Calculated properties

- triclinic RbWF$_{6}$ (rubidium hexafluorotungstate(V)) (P$\bar{1}$): r2SCAN+U shifted to the HSE06 gap index of refraction at 28° to the a-axis for a wavelength of 589 nm 1.57, principal refractive index at 589 nm (39° from b) 1.58, RI at 589 nm (57° from the c axis) 1.60
- CsK2TlBr6 (R3): r2SCAN+rVV10 shifted to the HSE06 gap n$_{o}$(589 nm) 1.86, refractive index n in the crystallographic c direction at λ = 589 nm 1.87
- C19H19NO (Cc): r2SCAN+rVV10 shifted to the HSE06 gap index of refraction at 27° to the a-axis for a wavelength of 589 nm 1.69, RI at 589 nm (20° from the c axis) 1.80, refractive index n$_{b}$ at 589 nm 1.86
- NaYF4 (P4/mmm): r2SCAN shifted to the HSE06 gap n$_{o}$(589 nm) 1.47, refractive index n in the crystallographic c direction at λ = 589 nm 1.45
- triclinic Na$_{4}$MnSbO$_{6}$ (P1): r2SCAN+U shifted to the HSE06 gap RI at 589 nm (41° from the c axis) 1.76, RI at 589 nm (54° from the c axis) 1.87, principal refractive index at 589 nm (27° from b) 1.95
- monoclinic Sr$_{2}$YUS$_{6}$ (P2$_{1}$/c): r2SCAN+rVV10 shifted to the HSE06 gap index of refraction at 8° to the a-axis for a wavelength of 589 nm 2.48, 589 nm index of refraction with vibration direction nearly normal to (001) 2.50, refractive index n$_{b}$ at 589 nm 2.51
- PbHo2S4 (Pnma): r2SCAN shifted to the HSE06 gap refractive index along the a axis at 589 nm 2.79, refractive index n$_{b}$ at 589 nm 2.82, refractive index n in the crystallographic c direction at λ = 589 nm 2.80
- tetragonal Sr$_{4}$PbO$_{5}$ (I4): r2SCAN shifted to the HSE06 gap n$_{o}$(589 nm) 2.13, refractive index n in the crystallographic c direction at λ = 589 nm 2.16
- orthorhombic PbBiO$_{2}$I (lead bismuth oxyiodide) (Cmcm): r2SCAN shifted to the HSE06 gap refractive index along the a axis at 589 nm 2.63, refractive index n$_{b}$ at 589 nm 2.50, refractive index n in the crystallographic c direction at λ = 589 nm 2.64
- orthorhombic MnAlSi (Pnma): r2SCAN shifted to the HSE06 gap refractive index along the a axis at 589 nm 4.34, refractive index n$_{b}$ at 589 nm 4.29, refractive index n in the crystallographic c direction at λ = 589 nm 4.54
- Na2CuRhF8 (P-1): r2SCAN shifted to the HSE06 gap index of refraction at 44° to the a-axis for a wavelength of 589 nm 1.54, principal refractive index at 589 nm (44° from b) 1.65, RI at 589 nm (25° from the c axis) 1.69
- orthorhombic ZnMnGeO$_{4}$ (Pnma): r2SCAN+U shifted to the HSE06 gap refractive index along the a axis at 589 nm 1.88, refractive index n$_{b}$ at 589 nm 1.90, refractive index n in the crystallographic c direction at λ = 589 nm 1.95
- trigonal SrFeRhO$_{6}$ (P312): r2SCAN+U shifted to the HSE06 gap n$_{o}$(589 nm) 3.25, refractive index n in the crystallographic c direction at λ = 589 nm 2.91
- orthorhombic KBa$_{2}$NpS$_{5}$ (Immm): r2SCAN+rVV10 shifted to the HSE06 gap refractive index along the a axis at 589 nm 2.36, refractive index n$_{b}$ at 589 nm 2.85, refractive index n in the crystallographic c direction at λ = 589 nm 2.49
- Li3Cu2FeO6 (C2/m): r2SCAN+U shifted to the HSE06 gap RI at 589 nm (37° from the c axis) 2.60, refractive index n$_{b}$ at 589 nm 2.85, index of refraction at 51° to the a-axis for a wavelength of 589 nm 2.86
- tetragonal BiSbOS$_{2}$ (P4/nmm): r2SCAN shifted to the HSE06 gap+SOC n$_{o}$(589 nm) 2.81, refractive index n in the crystallographic c direction at λ = 589 nm 3.56
- SnSbS₂Br (P2₁/m, No. 11): r2SCAN+rVV10 shifted to the HSE06 gap index of refraction at 28° to the a-axis for a wavelength of 589 nm 2.92, refractive index n$_{b}$ at 589 nm 3.03, RI at 589 nm (14° from the c axis) 3.08
- Na2IrAgH6 (P-3m1): r2SCAN shifted to the HSE06 gap n$_{o}$(589 nm) 1.89, refractive index n in the crystallographic c direction at λ = 589 nm 2.13
- C4H5CdClN2O3 (P21/c): r2SCAN+rVV10 shifted to the HSE06 gap RI (589 nm, ⊥ bc plane) 1.59, refractive index n$_{b}$ at 589 nm 1.83, refractive index n in the crystallographic c direction at λ = 589 nm 1.84
- triclinic GaIBr (P1): r2SCAN+rVV10 shifted to the HSE06 gap principal refractive index at 589 nm (49° from b) 2.11, index of refraction at 45° to the a-axis for a wavelength of 589 nm 2.24, index of refraction at 589 nm along another principal axis inclined at 45° to a 2.28
- Ac2Hg3O6 (C2/m): r2SCAN shifted to the HSE06 gap refractive index n$_{b}$ at 589 nm 1.98, index of refraction at 5° to the a-axis for a wavelength of 589 nm 2.00, 589 nm index of refraction with vibration direction nearly normal to (001) 2.33
- monoclinic K$_{2}$TaBr$_{2}$Cl$_{4}$ (C2/m): r2SCAN+rVV10 shifted to the HSE06 gap index of refraction at 19° to the a-axis for a wavelength of 589 nm 1.59, RI at 589 nm (38° from the c axis) 1.71, principal refractive index at 589 nm (33° from b) 1.79
- tetragonal Rb$_{2}$SnI$_{2}$Br$_{4}$ (I4/m): r2SCAN+rVV10 shifted to the HSE06 gap n$_{o}$(589 nm) 2.05, refractive index n in the crystallographic c direction at λ = 589 nm 2.23
- monoclinic K$_{2}$InNpBr$_{8}$ (P2/m): r2SCAN+rVV10 shifted to the HSE06 gap index of refraction at 27° to the a-axis for a wavelength of 589 nm 1.78, RI at 589 nm (29° from the c axis) 1.88, refractive index n$_{b}$ at 589 nm 1.93
- Rb7Cu3O8 (P1): r2SCAN shifted to the HSE06 gap index of refraction at 43° to the a-axis for a wavelength of 589 nm 1.70, principal refractive index at 589 nm (28° from b) 2.03, index of refraction at 48° to the a-axis for a wavelength of 589 nm 2.41
- SmCoB5O10 (P21/c): r2SCAN+U shifted to the HSE06 gap index of refraction at 13° to the a-axis for a wavelength of 589 nm 1.75, refractive index n$_{b}$ at 589 nm 1.78, RI at 589 nm (54° from the c axis) 1.79
- C18H46Cl2N2O2Si2 (P-1): r2SCAN+rVV10 shifted to the HSE06 gap principal refractive index at 589 nm (24° from b) 1.59, index of refraction at 20° to the a-axis for a wavelength of 589 nm 1.60, RI at 589 nm (28° from the c axis) 1.61
- monoclinic BiAlS$_{3}$ (P2$_{1}$/c): r2SCAN shifted to the HSE06 gap+SOC refractive index at 589 nm normal to the ab plane 2.93, refractive index n$_{b}$ at 589 nm 3.17, refractive index along the a axis at 589 nm 3.40
- tetragonal LaPaSe$_{4}$ (P4/mmm): r2SCAN+rVV10 shifted to the HSE06 gap n$_{o}$(589 nm) 3.95, refractive index n in the crystallographic c direction at λ = 589 nm 3.88
- triclinic Ca$_{2}$Al(OH)$_{6}$Br·2H$_{2}$O (P$\bar{1}$): r2SCAN+rVV10 shifted to the HSE06 gap principal refractive index at 589 nm (38° from b) 1.57, RI at 589 nm (23° from the c axis) 1.60, index of refraction at 3° to the a-axis for a wavelength of 589 nm 1.62
- orthorhombic Al$_{5}$Sb$_{3}$Te$_{3}$ (Pmm2): r2SCAN+rVV10 shifted to the HSE06 gap refractive index along the a axis at 589 nm 3.21, refractive index n$_{b}$ at 589 nm 3.27, refractive index n in the crystallographic c direction at λ = 589 nm 3.27
- monoclinic K$_{3}$NdP$_{2}$S$_{8}$ (P2$_{1}$/c): r2SCAN+rVV10 shifted to the HSE06 gap refractive index n$_{b}$ at 589 nm 2.15, RI at 589 nm (21° from the c axis) 2.17, index of refraction at 21° to the a-axis for a wavelength of 589 nm 2.18